Computed values

crystal	space group	system	observed	theory	result
tetragonal ordered Mo0.5W0.5O3	P4mm, tetragonal	+1.5% isotropic strain within the (001) plane	-	GGA-PBEsol	cell volume per atom 14 Å³/atom
nitratine (NaNO3)	R-3c, rhombohedral	at a pressure of 3 GPa	NaNO3 (soda nitre, R-3c) at ambient pressure: density 2.27 g/cm³ (specific gravity); NaNO3 (soda-niter, R-3c) at ambient pressure: a = 5.08, c = 16.84 Å	GGA-PBE	unit cell dimension a 5.076 Å; unit cell dimension c 16.05 Å; crystallographic density Dx 2.365 g/cc; avg. NN distance rNN 1.483 Å; distance from nitrogen to the closest atom in its first coordination shell 1.265 Å; maximum distance from N to its first-shell neighbors 1.265 Å
tetragonal ordered In0.5Al0.5YN2	P-4m2, tetragonal	-	-	r2SCAN meta-GGA	bulk modulus K 127 GPa
orthorhombic Mo2 Nb1 S8 W1	Pmm2, orthorhombic	+2.4% strain applied along the [100] axis	-	rev-vdW-DF2	maximum distance from Nb to its first-shell neighbors 2.454 Å; average Poisson strain -0.448 %